Calculated properties

AlLa2Y (I-4m2) was studied in WC, where its calculated energy band gap equals 0.00 eV.

HfIr₃ (Pm-3m) was studied in HISS, where its calculated energy band gap equals 0.00 eV.